When an antiparallel bilayer of GaSe-type AlS on H-MoTe2 in AbA CbbC stacking (sites lettered from the bottom, anions in capitals, strained to a common lattice) is calculated with r²SCAN+rVV10 (remark: not checked against measurements), the energy relative to AbA BaaB stacking is 13.50 meV per unit cell, the interlayer separation measured between the facing planes of atoms is 3.516 Å, the potential step ΔV (upper minus lower vacuum) is 100.3 mV, the interlayer shear mode frequency in the rigid-layer approximation is 13.7 cm^-1, the interlayer breathing frequency ω_LB in the rigid-layer model is 30.0 cm^-1 and the net electron gain of the top layer from the bottom layer is -2.12 ×10¹² cm⁻².

When an antiparallel bilayer of GaS on H-MoTe2 midway between AbA BaaB and AbA CbbC stacking (anion positions in capital letters, lowest plane first, strained to remove the lattice mismatch) is calculated with HSE06-D3(BJ) on r²SCAN+rVV10 geometries (remark: not checked against measurements; sensitive to the layer spacing, which this method didn't relax), the energy relative to AbA BaaB stacking is 29.94 meV per unit cell.